DFT results

r2SCAN+U run on tetragonal RbCoF₄ (space group No. 127) finished: maximum local moment m_max = 3.09 Bohr magnetons, magnetisation μ0M = 0.00 T, energy change from FM to the most stable non-FM ordering = -83 meV per magnetic atom